Computed values

Q: What does DFT-r2SCAN give for Mg diffusion along the Σ7 (321)[-111] symmetric tilt grain boundary in fcc Al (remark: this method missed its lab check; may depend on the cell's width)?
A: The migration barrier of the Mg interstitial or interstitialcy (along [-111]) is 0.97 eV and the migration barrier of the Mg interstitial or interstitialcy (along [1-45]) is 0.97 eV.